DFT results

Formula & Symmetry & Case & Theory & Remark & Result \\
\hline
Si(CH$_3$)$_3$(OC(CH$_3$)(CHC(CH$_3$)(O)))/Co(0001) & - & - & rev-vdW-DF2 & - & smallest bond length between C of the adsorbate and Co of the surface 1.97 Å; smallest bond length between O of the adsorbate and Co of the surface 2.02 Å; largest C-C bond length inside the adsorbate 1.51 Å; longest C-O bond length in the adsorbate 1.43 Å; length of the O–Si bond in the adsorbed state 1.72 Å; longest Si-C bond length in the adsorbate 1.87 Å \\
perovskite modification of BaSnO$_3$ & - & (111) film at 0% biaxial strain, space group Pm-3m & r2SCAN+rVV10 & not checked against measurements & effective coordination number (ECN) of tin 6; max. Sn displacement from ideal site 0.00 Å; max. O displacement from ideal site 0.00 Å \\
amorphous In-Ga-Zn oxide (In:Ga:Zn = 2:2:1) & - & O atom (of a hydroxyl; neighbours Ga at 2.07 Å (which has 5 O), In at 2.27 Å (5 O), In at 2.35 Å (6 O); H at 0.969 Å; 0.97 Å from the defect) at interstitial H (charge -1; as a hydroxyl; nearest metals Ga at 2.4 Å, In at 2.6 Å, In at 2.7 Å, In at 3.2 Å and In at 3.2 Å) & LAK on r2SCAN geometries & such values missed their lab check; a learned potential made the glass; metals trap two of the electrons, and in HSE06 such forms are almost never as stable as charge +1; includes a lasting rearrangement of the glass & NQCC C_Q for ¹⁷O -6.72 MHz; quadrupolar asymmetry parameter η$_Q$ 0.46 \\
reaction H2* → 2 H* on Al-terminated θ-CuAl2(001) precovered with 9.6 Cl per nm² & - & slab cell with a surface area of 1.46 nm² & rev-vdW-DF2 & this method missed its lab check on clean surfaces' barriers; the layer has a lower arrangement that the search missed; the saddle has no imaginary mode on a rigid slab; the surface itself rearranges; may include a further rebuilding of the surface; DFT didn't follow the whole path & E$_a$,app (from the gas-phase reactant) 0.95 eV \\
the gas-phase insertion Al(CH3CH(CH3)O)(CH3)2 + SiH2 → Al(CH3CH(CH3)O)(SiH2CH3)(CH3) & - & - & CCSD(T)//ωB97X-D3(BJ) & - & Δ$_r$H(298 K) -216.9 kJ mol⁻¹ \\
α-Al2O3 & R-3c & Er on Al's site & r2SCAN with HSE06 band edges + a polaron self-interaction correction & - & zero-phonon line (ZPL) for electron capture at q = +1 6.95 eV; d$_{FC}$ (electron capture, initial charge state +1) 1.58 eV; average phonon energy ⟨ħω⟩ for electron trapping at a defect of charge +1 82 meV; lower-bound estimate of the Huang–Rhys parameter S for electron trapping in charge state +1 19.3; classical nonradiative multiphonon (NMP) barrier for electron capture in charge state +1 4.55 eV; PL FWHM (300 K, electron capture, initial charge +1) 0.88 eV \\
bare RuAl(110) & - & C atom (bonded to 3 H and O; C-O 1.42 Å; one of 3 alike) of intact adsorbed Ti(OMe)4, coverage 1.00 per nm² & RPBE ΔSCF on r2SCAN+rVV10 geometries & not checked against measurements & core-level C 1s binding-energy shift (relative to C bonded to 3 H and O in gaseous Ti(OMe)4, after adding the adsorbate-free surface's work function) -1.39 eV \\
ZnO(0001) (wurtzite, hydroxylated, 5.6 bridging OH/nm²) & - & O atom (in C2F3O2; bonded to C, and to Zn of the surface; one of 2 alike) of the adsorbed product of the step OH* + CF3COOH → O2CCF3* + H2O, adsorbate coverage of 0.92 per nm² & HSE06 ΔSCF on r2SCAN+rVV10 geometries & not checked against measurements; the slab has an unscreened polarization field; the product may have lower forms & O 1s XPS chemical shift referenced to the O atom bonded to C in the free CF$_3$COOH molecule -3.79 eV \\
[HfF(OH)$_5$]²⁻(aq) + HF(aq) ⇌ [HfF$_2$(OH)$_4$]²⁻(aq) + H$_2$O & - & - & r2SCAN-D4/SMD//B3LYP-D4 with no outer waters & not checked against measurements, and ωB97M-V/SMD's mean absolute error on binding constants is 8.1 log units & logarithmic equilibrium constant log K at 25 °C 13.9 \\
dissociation of adsorbed SiClI$_3$ into adsorbed SiClI$_2$ and I on the Ni/Si-terminated NiSi(111) surface & - & - & harmonic transition-state theory on optB88-vdW//rev-vdW-DF2 & the same calculation in rev-vdW-DF2 missed its lab check on barriers; the saddle is mainly another motion than the bond's breaking & lg(k$_{fwd}$/s⁻¹) at 200 °C 11.9; lg(k$_{fwd}$/s⁻¹) at 300 °C 12.2; lg(k$_{fwd}$/s⁻¹) at 400 °C 12.3; lg(k$_{rev}$/s⁻¹) at 300 °C, site-normalised, unit coverages -3.8; log10 of the probability of reaction per surface impingement from the gas at 300 °C 0.0 \\
lone Mo atom adsorbed on W(110) with both in-plane lattice constants expanded by 1.5% & - & - & r2SCAN+rVV10 & not checked against measurements & E$_a$ for hopping along the fast-diffusion direction 0.832 eV \\
Cu & Fm-3m, no. 225 & Ni on Cu's site at the intrinsic stacking fault on (111) & r2SCAN & not checked against measurements & E$_{seg}$ at the site nearest the fault plane, negative for binding 0.027 eV; minimum segregation energy among sites near the fault, negative if attractive -0.005 eV \\
gaseous Al(iBu) & - & name: isobutylaluminium & B2GP-PLYP-D3(BJ)//ωB97X-D3(BJ) & - & vertical ionization energy 7.27 eV; adiabatic ionization energy 7.13 eV \\
F-adsorbed Si(100) (θ = 3.4 F/nm², clean starting surface: p(2×2), buckled dimers) & - & reaction 1/2 F2(g) → F(surface), 1.18 nm² slab cell & RPBE//r2SCAN+rVV10 & r2SCAN+rVV10 missed its lab check on metals & mean energy change of the reaction on going from zero to this coverage -4.38 eV; average reaction energy from 1.7 per nm² to this coverage -4.39 eV \\
amorphous In-Zn oxide (In:Zn = 1:3) & - & Zn atom (bonded to 4 O; 3.12 Å from the defect) at an O vacancy holding one H (charge -1; as H on metal; the missing O was bonded to 1 In and 3 Zn; nearest metals Zn at 2.0 Å, Zn at 2.1 Å, Zn at 2.4 Å, In at 2.5 Å and Zn at 3.1 Å) & r2SCAN & such values missed their lab check; a learned potential made the glass; it may ionize in a larger cell; metals trap two of the electrons, and in HSE06 such forms are almost never as stable as charge +1; includes a lasting rearrangement of the glass; the sign means little, as η is near 1 & ⁶⁷Zn quadrupolar coupling constant C_Q -16.7 MHz; quadrupolar asymmetry parameter η$_Q$ 0.94 \\
EtOH adsorbed on dried amorphous SiO2, with strained, exposed Si and 1.4 free OH per nm² & - & coverage 0.69 × 10¹⁴ cm⁻², molecular state & r2SCAN+rVV10 & this method missed its lab check; one small patch, and a learned potential made the glass; the surface is metastable, as it has a lower form & adsorbate binding energy E$_b$ (more negative = stronger binding) -1.47 eV \\